DFT results

DFT-PBE gives Cd<sub>4</sub>PTe<sub>2</sub>Br (space group Pmm2, no. 25) a formation energy per atom of -0.41 eV/atom.

DFT-PBE gives Sr<sub>2</sub>ZrTiO<sub>6</sub> (space group I4/m, no. 87) a formation energy per atom of -3.21 eV/atom.